Simulation summary

Q: What does DFT (r2SCAN) give for Hg$_{7}$Nd$_{2}$ in P$\bar{3}$m1?
A: The shear modulus is 9 GPa and the elastic modulus is 26 GPa.

Q: What does r2SCAN+rVV10 give for In$_{2}$BeTe$_{4}$ in I$\bar{4}$?
A: The shear modulus is 20 GPa and the elastic modulus is 50 GPa.

Q: What does DFT (r2SCAN) give for lithium niobite in P6$_{3}$/mmc?
A: The shear modulus is 111 GPa and the elastic modulus is 272 GPa.

Task: estimate the DFT (r2SCAN) result for NiAg$_{3}$O$_{6}$ in P2/m.
Answer: shear modulus 30 GPa and elastic modulus 83 GPa

Task: estimate the DFT (r2SCAN) result for Ba4SbCl5 in Pmn21.
Answer: shear modulus 12 GPa and elastic modulus 30 GPa

Task: estimate the r2SCAN+rVV10 result for In$_{3}$Mg$_{5}$ in Fmmm.
Answer: shear modulus 23 GPa and elastic modulus 59 GPa

Q: What does DFT (r2SCAN) give for ScAsO$_{3}$ in Pnma?
A: The shear modulus is 72 GPa and the elastic modulus is 183 GPa.

Task: estimate the DFT (r2SCAN) result for VUC$_{2}$ in Pnma.
Answer: shear modulus 140 GPa and elastic modulus 353 GPa

Task: estimate the r2SCAN+rVV10 result for Cr8Ru in I4/mmm.
Answer: shear modulus 122 GPa and elastic modulus 282 GPa

Task: estimate the DFT (r2SCAN) result for CuHg2AlSe4 in I-4.
Answer: shear modulus 21 GPa and elastic modulus 56 GPa

Task: estimate the DFT (r2SCAN) result for Ga$_{2}$Fe$_{5}$Si in C2/m.
Answer: shear modulus 47 GPa and elastic modulus 129 GPa

Task: estimate the DFT (r2SCAN) result for Al$_{4}$RhSrSi$_{2}$ in P4/mmm.
Answer: shear modulus 59 GPa and elastic modulus 148 GPa

Task: estimate the DFT (r2SCAN) result for InGaSnO5 in P2/m.
Answer: shear modulus 65 GPa and elastic modulus 170 GPa

Q: What does DFT (r2SCAN) give for Pd12Cu6Ga in R-3?
A: The shear modulus is 47 GPa and the elastic modulus is 130 GPa.

Q: What does DFT (r2SCAN) give for Sn$_{7}$Mn$_{5}$ in I4mm?
A: The shear modulus is 32 GPa and the elastic modulus is 80 GPa.

Q: What does DFT (r2SCAN) give for SnPtTi$_{6}$ in Pm$\bar{3}$?
A: The shear modulus is 69 GPa and the elastic modulus is 178 GPa.